Zn on Al's site near the interface of amorphous Al2O3 on amorphous InGaZn4O7, 0.4 Å into the amorphous InGaZn4O7 from interface 1, at a site bonded to 5 O
functional: HISS
remark: one site in one model; the same calculation in HSE06 missed its lab check
Fermi level above the amorphous InGaZn<sub>4</sub>O<sub>7</sub> VBM at which charge states 0 and -1 have equal formation energy: 1.05 eV

defect complex of an oxygen vacancy and an added nitrogen atom near the a-HfO<sub>2</sub>/a-InGaZn<sub>4</sub>O<sub>7</sub> heterointerface, z = 0.2 Å into amorphous HfO<sub>2</sub>, with z = 0 at interface 1
functional: HISS
remark: one site in one model; a metastable level in HSE06; the glass itself may hold the carrier; the same calculation in HSE06 missed its lab check
Fermi level above the amorphous InGaZn<sub>4</sub>O<sub>7</sub> VBM at which charge states 0 and -1 have equal formation energy: 2.61 eV